Q: What does LDA give for Sn₄Hf₃GeN₈ (Pm) (under biaxial strain of +0.5% in the (100) plane)?
A: The longest center-to-vertex distance in the Sn coordination polyhedron is 2.272 Å and the out-of-plane strain normal to (100) is -0.427 %.

Q: What does PBEsol give for Ag₆GaSn (Pmm2) (under biaxial strain of +3% in the (001) plane)?
A: The longest center-to-vertex distance in the Sn coordination polyhedron is 3.013 Å and the out-of-plane strain normal to (001) is -3.226 %.

Q: What does PBE give for Ag₅CuSn₂ (Pmm2) (-2.4% strain applied along the [100] axis)?
A: The longest center-to-vertex distance in the Sn coordination polyhedron is 3.150 Å and the average lateral strain is 1.067 %.

Q: What does PBEsol give for PtSn₃P₂ (P1) (under biaxial strain of -1.6% in the (001) plane)?
A: The longest center-to-vertex distance in the Sn coordination polyhedron is 2.809 Å and the out-of-plane strain normal to (001) is 1.631 %.

Task: estimate the PBEsol result for Pb2Sn4S3Se3 (P2/m) (-0.8% biaxial strain in the (001) plane).
Answer: longest center-to-vertex distance in the Sn coordination polyhedron 2.929 Å and out-of-plane strain normal to (001) 0.869 %

Q: What does PBE give for Au₄In₃Sn (Pmm2) (under biaxial strain of -3% in the (010) plane)?
A: The longest center-to-vertex distance in the Sn coordination polyhedron is 3.039 Å.

Task: estimate the PBEsol result for SnGe5Si10 (P1) (-1.2% uniaxial strain along [010]).
Answer: longest center-to-vertex distance in the Sn coordination polyhedron 2.563 Å and average lateral strain 0.258 %

Task: estimate the PBE result for SnGe5Se2Te4 (Cm) (-1% uniaxial strain along [001]).
Answer: longest center-to-vertex distance in the Sn coordination polyhedron 3.342 Å and average lateral strain 0.019 %

Q: What does r2SCAN give for CdSnO₃ (C2/m) (-2.4% strain applied along the [010] axis)?
A: The longest center-to-vertex distance in the Sn coordination polyhedron is 2.214 Å and the average lateral strain is 0.758 %.

Task: estimate the PBEsol result for La₂MnSnO₆ (C2/m) (-2% strain applied along the [100] axis).
Answer: longest center-to-vertex distance in the Sn coordination polyhedron 2.080 Å and average lateral strain 0.607 %

Q: What does PBE give for Ag2Cu3NiSn2 (Pm) (+3% biaxial strain in the (100) plane)?
A: The longest center-to-vertex distance in the Sn coordination polyhedron is 3.270 Å and the out-of-plane strain normal to (100) is -4.137 %.

Q: What does PBEsol give for ordered Sn₀.₂₅Si₀.₂₅Ge₀.₅ (Cm) (under biaxial strain of -2% in the (100) plane)?
A: The longest center-to-vertex distance in the Sn coordination polyhedron is 2.643 Å and the out-of-plane strain normal to (100) is 1.468 %.

Q: What does r2SCAN give for SnGeSi (Imm2) (under biaxial strain of -1.6% in the (100) plane)?
A: The longest center-to-vertex distance in the Sn coordination polyhedron is 2.741 Å and the out-of-plane strain normal to (100) is 0.872 %.

Q: What does PBEsol give for ordered Sn₁.₅Ge₀.₅SiN₄ (Pm) (under biaxial strain of +1% in the (001) plane)?
A: The longest center-to-vertex distance in the Sn coordination polyhedron is 2.083 Å and the out-of-plane strain normal to (001) is -0.883 %.

Task: estimate the PBEsol result for Si₃GeSn₂ (Cm) (-2.25% strain applied along the [001] axis).
Answer: longest center-to-vertex distance in the Sn coordination polyhedron 2.747 Å and average lateral strain 0.561 %

Q: What does rev-vdW-DF2 give for Sn₃CdO₄ (C2/m) (under biaxial strain of +2.4% in the (001) plane)?
A: The longest center-to-vertex distance in the Sn coordination polyhedron is 2.484 Å and the out-of-plane strain normal to (001) is -2.159 %.